Q: What does PBEsol give for MgTe (P6₃mc, hexagonal)?
A: The static dielectric constant ε0 is 8.
As measured, MgTe (β, wurtzite, P63mc) has a static permittivity of 6.1.

Task: estimate the MACE-MPA-0 (machine-learned potential) result for ScBa2NbO6 (P4/mmm) (on the lattice of ScPb2NbO6) (remark: without LO-TO splitting).
Answer: maximum zone-center phonon frequency (no LO-TO splitting) 756 cm-1

Task: estimate the HSE06@PBE result for MgS (Fm3̄m, cubic) (in the MgSe lattice).
Answer: calculated Eg^dir 3.535 eV

Task: estimate the PBEsol result for B2 CoAl (Pm3̄m, cubic).
Answer: V/N 11 Å³ per atom

Q: What does r²SCAN give for BaSb₂ (P6/mmm, hexagonal)?
A: The density of states within about 0.2 eV of the Fermi energy is 0.559 states/eV per atom and the average electron speed at the Fermi level is 4.558 10⁵ m/s.

Task: estimate the MACE-MPA-0 (machine-learned potential) result for TaNbCo₄ (P3̄m1, trigonal).
Answer: V/N 13 Å³ per atom

Task: estimate the EAM (force field) result for Fe₂Pt₂PdNi₃ (Pmm2, orthorhombic) (ε = -4.5% along [001], all other strain components zero).
Answer: E_strained − E_unstrained 18.43 meV/atom and uniaxial normal stress (compression negative) -10.91 GPa

Task: estimate the r²SCAN result for TiWO5 (I4mm) (on the lattice of HfWO5) (remark: doubtful).
Answer: CBM effective mass 0.44 m₀

Task: estimate the PET-OMAD-S (machine-learned potential) result for NbW (Pm-3m).
Answer: V/N 17 Å³ per atom

Task: estimate the TPSS result for Pb2Si3C5 (R3m) (remark: doubtful: it includes the strain energy of another functional's geometry).
Answer: formation enthalpy 0.6 eV/atom

Q: What does r2SCAN+rVV10 give for Be12Cr (I4/mmm) (remark: doubtful: it includes the strain energy of another functional's geometry)?
A: The formation enthalpy is -0.1 eV/atom.

Task: estimate the PET-OMat-S (machine-learned potential) result for RhCu3 (Cmme).
Answer: formation enthalpy 0.1 eV/atom

Q: What does LDA give for IrPt2NiSi4 (Pm)?
A: The shortest bond length from Ni to its first coordination sphere is 2.332 Å and the longest Ni–neighbour distance in the first coordination sphere is 2.857 Å.

Task: estimate the r²SCAN result for BaNaP₆ (Cm, monoclinic) ([001]–[010] shear strain: +3.38%).
Answer: calculated Eg 0.0 eV

Task: estimate the rev-vdW-DF2 result for W₃MoSe₆Te₂ (P3m1, trigonal) ((0001) in-plane biaxial strain of +0.75%).
Answer: CBM effective mass 0.56 m₀

Q: What does r²SCAN give for MoCu₅ (P6₃22, hexagonal)?
A: The density is 9.278 g/cm^3, the mean nearest-neighbour distance is 2.563 Å, the a-axis length is 4.471 Å, the lattice parameter c is 8.552 Å and the avg. NN distance at the Mo site (12 neighbors) is 2.597 Å.

Task: estimate the MACE-MPA-0 (machine-learned potential) result for Fe3NiP4 (Cm).
Answer: formation enthalpy -0.3 eV/atom

Q: What does SevenNet-l3i5+D3(BJ) (machine-learned potential) give for CdHg₂Zn₃Se₆ (Cm, monoclinic)?
A: The formation enthalpy is -0.5 eV/atom.

Q: What does MS2 give for B3 BeSe (uniaxial [110] strain of +1%)?
A: The V/N is 17 Å³ per atom.

Q: What does MACE-MPA-0 (machine-learned potential) give for V₃WSi₈ (Immm, orthorhombic)?
A: The V/N is 13 Å³ per atom.

Q: What does PET-OMat-S (machine-learned potential) give for TaSiC2 (R3m)?
A: The bulk modulus B is 193 GPa.

Task: estimate the PBE result for ScGaN₂ (R3̄m, rhombohedral).
Answer: density 5.562 g/cm^3 and mean nearest-neighbour distance 2.188 Å

Task: estimate the r²SCAN result for vacancy-ordered double perovskite K₂SnBr₆ (Fm3̄m, cubic).
Answer: CBM effective mass 0.34 m₀

Q: What does PBE give for HfZr₂SiO₈ (I4̄, tetragonal) (at 15 gigapascals)?
A: The hole eff. mass (directional harmonic avg.) is 1.993 m₀.